Simulation summary

- wurtzite GaN in P63mc, Pt_i center, charge +1, spin 1/2, about C1 symmetry, nucleus: Pt with 3 N at 1.95 to 2.45 Å and 5 Ga at 2.23 to 2.67 Å, part of the defect and with the most spin: PBEsol on HSE06 geometries (remark: transition-metal guests' couplings missed their lab check; much of the isotropic part may be the PAW potential's error; the orbital term is left out, and may be large) A_iso(¹⁹⁵Pt) -446 MHz
- wurtzite AlN in P63mc, Pt on Al's site, charge -2, spin 1/2, about C1 symmetry, nucleus: Pt with 3 N at 2.06 to 2.18 Å, part of the defect and with the most spin: DD-PBE0 on HSE06 geometries (remark: transition-metal guests' couplings missed their lab check; much of the isotropic part may be the PAW potential's error; the orbital term is left out, and may be large) A_iso(¹⁹⁵Pt) -882 MHz
- zinc-blende GaAs in F-43m, Pt_Ga center, charge 0, spin 3/2, about Td symmetry, nucleus: Pt with 4 As at 2.44 Å, part of the defect and with the most spin: PBEsol on HSE06 geometries (remark: transition-metal guests' couplings missed their lab check; the ground state is unsure; much of the isotropic part may be the PAW potential's error; the orbital term is left out, and may be large) A_iso(¹⁹⁵Pt) -205 MHz
- diamond cubic Si, (In_Si–Pt_Si) defect complex, charge 0, spin 1/2, about Cs symmetry, nucleus: Pt with 3 Si at 2.32 to 2.34 Å and 1 In at 2.63 Å, part of the defect, 2.34 Å from the atom with the most spin: DD-PBE0 on HSE06 geometries (remark: transition-metal guests' couplings missed their lab check; much of the isotropic part may be the PAW potential's error; the orbital term is left out, and may be large) A_iso(¹⁹⁵Pt) -201 MHz